First-principles data

formula & space group & system & theory & remark & result \\
\hline
Zn$_{3}$MgSe$_{4}$ & P$\bar{4}$3m, cubic & As interstitial (As$_{\mathrm{i}}$), an ordered alloy & DFT-HSE06 & a lower state may be missing; the guest may have taken a host atom's site; the host's gap may be too narrow; this method missed its lab check & (3+/+) charge transition level above the VBM 0.44 eV; (3+/+) charge transition level below the CBM 2.20 eV \\
GaAs & - & Cu–As defect pair (Cu$_{\mathrm{Ga}}$–As$_{\mathrm{Ga}}$), in its lowest form at each charge & DFT-r2SCAN & - & (0/-) charge transition level above the VBM 0.74 eV; dε(0/-1)/dP, referenced to the VBM 22 meV/GPa; pressure coefficient of E$_{C}$ − ε(0/-1) 89 meV/GPa \\
Al$_{8}$SbAs$_{7}$ & F$\bar{4}$3m, cubic & Ti interstitial (Ti$_{\mathrm{i}}$), an ordered alloy & DFT-HSE06 & a lower state may be missing; less sure for a partly filled d or f shell; this method missed its lab check & (2+/+) charge transition level above the VBM 0.59 eV; (2+/+) charge transition level below the CBM 1.07 eV \\
Al$_{2}$SbAs & P$\bar{4}$m2, tetragonal & S on the Sb site (S$_{\mathrm{Sb}}$), an ordered alloy & DD-RSH-CAM + a hydrogenic model with r²SCAN's band mass & spin-orbit coupling matters here, and is left out; this method missed its lab check & (+/0) charge transition level above the VBM 1.40 eV; (+/0) charge transition level below the CBM 0.02 eV \\
AlGa$_{3}$P$_{4}$ & P$\bar{4}$3m, cubic & Sn on the P site (Sn$_{\mathrm{P}}$), an ordered alloy & G₀W₀@r²SCAN + r²SCAN relaxation energies & not converged with the cell's size; not checked against measurements & (0/-) charge transition level above the VBM 0.82 eV \\
cassiterite (SnO$_{2}$) & - & Mg on the Sn site (Mg$_{\mathrm{Sn}}$), net spin 2 μB at charge 0 and 1 μB at charge -1 & HISS & this method missed its lab check & (0/-) charge transition level above the VBM 1.63 eV; (0/-) charge transition level below the CBM 2.42 eV \\
AlN & - & N–S defect pair (N$_{\mathrm{i}}$–S$_{\mathrm{N}}$), in its lowest form at each charge & DD-r²SCAN & the pair may not be bound; not checked against measurements & (+/0) charge transition level above the VBM 1.92 eV; dε(+1/0)/dP, referenced to the VBM 5 meV/GPa; pressure coefficient of E$_{C}$ − ε(+1/0) 39 meV/GPa \\
monoclinic HfO$_{2}$ & - & Cu–La defect pair (Cu$_{\mathrm{i}}$–La$_{\mathrm{Hf}}$), net spin 0 μB at charge +2 and 1 μB at charge +1, in a metastable form at charge +1 & DD-r²SCAN & - & (2+/+) charge transition level above the VBM 1.29 eV; (2+/+) charge transition level below the CBM 5.29 eV \\